Computed values

With r2SCAN meta-GGA, we obtain for Ga_Si in V6RhSi (vanadium rhodium silicide) (Pm-3) (1 in 4) a mean density of states in a window of roughly ±0.4 eV centred on E_F of 1.040 states/eV per atom.